Computed values

BaLaAuS<sub>2</sub>Se in Cmcm | GGA-PBEsol | hole effective mass (harmonic mean over directions): 0.547 mₑ
AlIn<sub>3</sub>O<sub>6</sub> in R3 | HLE16 (remark: doubtful) | hole effective mass (harmonic mean over directions): 2.155 mₑ